Simulation summary

Crystal & Symmetry & Method & Absorption of a small sphere in water (400 to 700 nm) [μm²/μm³] & Absorption of a small sphere in water (700 to 1350 nm) [μm²/μm³] \\
\hline
ScSe & P63/mmc & r2SCAN & 27 & 11 \\
Al$_2$AuPd & P4/mmm, tetragonal & r2SCAN & 15 & 5.6 \\
Cu$_2$LaSn & Pmmn, orthorhombic & r2SCAN & 20 & 5.8 \\
CrPtRuW & Pmmm, orthorhombic & r2SCAN & 8.6 & 2.6 \\
Co$_4$FeMn$_5$ & P4/mmm, tetragonal & r2SCAN & 11 & 5.9 \\
Y4Pd3Pt & Pmm2 & r2SCAN & 21 & 7.2 \\
Cu$_2$Si & Immm, orthorhombic & r2SCAN & 15 & 3.2 \\
AgIn2Sn & P-3m1 & r2SCAN & 9.7 & 1.9 \\
Al$_2$Ti$_3$Zn$_4$ & C2/m, monoclinic & r2SCAN & 16 & 5.9 \\
Ca3Au2In3 & P-62m & r2SCAN & 28 & 4.2 \\
Al$_8$LaSc$_3$ & R3m, rhombohedral & r2SCAN & 13 & 3.6 \\
GaMnRu$_2$ & P4/mmm, tetragonal & r2SCAN & 11 & 4.8 \\
NaPd$_2$PtSi$_2$ & Imm2, orthorhombic & r2SCAN & 21 & 5.3 \\
GaZn$_3$ & Pm-3m, cubic & r2SCAN & 5.0 & 0.54 \\
CaLaMg4Ir2 & Amm2 & r2SCAN & 19 & 6.7 \\
Hf$_2$NScZn & P4/mmm, tetragonal & r2SCAN & 11 & 3.8 \\